Formula, Space group, System, expt., Functional, Remark, Result
AgAu2, -, "(0001) slab, thickness ≈ 14 Å, indexed as {111} in the underlying cubic cell", -, LDA, -, calculated band gap 0.00 eV
Zr3Hf3N8, Imm2, "neutral Hf vacancy (6-fold site), 28-atom cell", -, BLYP, -, largest spin moment on one atom 0.335 μB
COV2, "R-3m, No. 166", -, -, SevenNet-l3i5 (machine-learned potential), -, bulk modulus 227 GPa
(10-10)-oriented wurtzite CdTe surface, -, t_film = 4.0 Å, -, AM05, doubtful: it includes the strain energy of another functional's geometry, surface energy 0.20 J/m²
(11-20)-oriented AgAl surface, "R-3m, No. 166", t_film = 5.9 Å, -, PW91, doubtful: it includes the strain energy of another functional's geometry, surface energy 0.76 J/m²
(110)-oriented Na2Te surface, "Fm-3m, No. 225", t_film = 10.2 Å, -, rSCAN, -, ionization potential 4.93 eV
WSiGe, Cmmm, "(010) surface, 8.0 Å film", -, LDA, -, surface energy 2.11 J/m²
(100)-oriented NiPtSi2Ti2 surface, "Pmn2_1, No. 31", t_film = 7.4 Å, -, r²SCAN+rVV10, -, density of states within about 0.2 eV of the Fermi level 0.731 states/eV per atom
TiMoS2Se2, P3m1, "neutral S vacancy (next to 3 Ti), 24-atom cell, from the pure elements", -, PBE+D3(BJ), -, defect formation energy 2.29 eV
(100)-oriented ReTa surface, "Cmmm, No. 65", t_film = 9.4 Å, -, LDA, -, work function 4.29 eV
Cl6CrV, -, atomically thin sheet, -, SevenNet-l3i5 (machine-learned potential), -, mean in-plane Young's modulus of the sheet 26.73 N/m
hcp Ag, P63/mmc, "(11-20) surface, 7.2 Å film", Ag (Fm-3m): work function = 4.74 eV, BLYP, -, work function 4.04 eV